r²SCAN predicts that Na4TeSeO6 in #143 (remark: doubtful: it includes the strain energy of another functional's geometry) has a mixing energy relative to Na2TeO3 and Na2SeO3 in the P321 structure of 0.914 meV/atom.